Formula  Space group  System  Method  Remark  Result
RhLaP  I4_1md  -  r²SCAN+SOC  -  atomic volume 20.6 Å³ per atom
MnP-type VS  -  -  r2SCAN meta-GGA  -  589 nm reflectivity 52.45 %; index of refraction n for 589 nm light 3.212; index of refraction n for 193 nm light 2.306; optical constant k at λ = 193 nm 1.779
Al4CO4  Cmc2_1  Co at the Al position (Co_Al) (site 3 of 3), site fraction 1/16  DFT-LDA  -  net spin magnetic moment per cell 4 Bohr magnetons; maximum spin magnetic moment on a single atom 2.797 Bohr magnetons
paramelaconite (Cu4O3)  -  Cr at the Cu position (Cr_Cu) (2-fold site), site fraction 1/16  DFT (PBEsol)  doubtful: it relaxed to a cell whose proportions differ from the given one's by over 8%  ΔE_sub -0.03 eV
AgNaBeSiSe4  I-4  -  DFT (PBEsol)  -  hole effective mass mh* harmonically averaged over directions 1.183 m_0; Hill shear modulus 11.84 GPa; aggregate Young's modulus Y (VRH) 32.86 GPa; C11 81.02 GPa; C12 44.82 GPa; C13 43.92 GPa
IrRuCaSi2(100) surface  I-4m2  8.2-Å-thick slab  v2-sregTM  -  density of states N(E) averaged over approximately EF ± 0.2 eV 0.548 states/eV per atom
Sn5InGe6Si4  P1  middle dopant pair  HSE06 hybrid DFT  -  calculated electronic gap between occupied and empty levels 0.000 eV
HgCd2Se2Te(11-20) surface  P3m1  4.4-Å-thick slab  r²SCAN+D3(BJ)  -  surface energy γ 0.32 J/m2
ZnHgCd2S4  I-4  neutral antisite Zn on the Hg sublattice (Zn_Hg), periodic cell with 32 atoms  r2SCAN meta-GGA  -  average outward relaxation of the first-neighbor shell around the defect -0.185 Å; maximum change in position of a host atom 0.187 Å
InZrSc(10-10) surface  P6_3/mmc  4.3-Å-thick slab  DFT (PBEsol)  -  E_vac − EF 3.48 eV
Ga6Ni4Y  P-6m2  -  HISS  -  density of states N(E) averaged over approximately EF ± 0.4 eV 0.272 states/eV per atom
Cd5S3Te2  Cm  N at the S position (N_S) (site 3 of 3), site fraction 1/9  r2SCAN meta-GGA  -  a 14.26 Å; lattice constant b 4.239 Å; c lattice constant 10.62 Å; average of the 4 shortest interatomic distances from the doping site 2.168 Å; lattice volume change on a per-atom basis -3.038 %
Ti2TaFe  P4/mmm  neutral Ta-on-Fe antisite, 32-atom cell  HSE06 hybrid DFT  -  density of states N(E) averaged over approximately EF ± 0.4 eV 0.607 states/eV per atom
In2Au3Ni4  C2/m  -  HSEsol  -  calculated VBM–CBM gap 0.00 eV
TaW2S4Se2  Cm  neutral Se vacancy (next to 1 Ta and 2 W), 27-atom cell  DFT-LDA  -  density of states N(E) averaged over approximately EF ± 0.4 eV 0.399 states/eV per atom
Ga2Zn3Mg  Immm  Sn at the Mg position (Sn_Mg), site fraction 1/6  HSE06 hybrid DFT  -  density of states N(E) averaged over approximately EF ± 0.4 eV 0.264 states/eV per atom
Co6Fe5Mn  C2/m  Cu at the Co position (Cu_Co) (next to 6 Fe and 2 Mn), site fraction 1/12  PET-OMat-S (machine-learned potential)  -  ΔE_sub 0.69 eV
CoSeBr  Pmmn  sheet, 2 layers  HISS  -  calculated VBM–CBM gap 0.00 eV
Ni2Y3Si2(010) surface  Immm  4.1-Å-thick slab  DFT-LDA  -  E_vac − EF 3.36 eV
YGeS  I4/mmm  -  PET-OMat-S (machine-learned potential)  -  formation energy per atom -1.36 eV atom⁻¹
Nb8Au  I4/mmm  (101) surface, 9.5 Å film  r²SCAN+SOC  -  density of states N(E) averaged over approximately EF ± 0.2 eV 1.066 states/eV per atom
Cu4Ag2Ni  R3m  -  MACE-MPA-0 (machine-learned potential)  -  formation energy per atom 0.12 eV atom⁻¹
AlWO4  C2/m  P at the O position (P_O) (site 1 of 3), x_P = 12.5%  r²SCAN-L  -  net spin magnetic moment per cell 1 Bohr magnetons; maximum spin magnetic moment on a single atom 0.305 Bohr magnetons
ZnHgMg2Te4  Pm  neutral native Mg interstitial (Mg_i), periodic cell with 32 atoms  HSE06 hybrid DFT  -  calculated largest Eg near the Fermi energy 1.207 eV; calculated electronic gap between occupied and empty levels 1.207 eV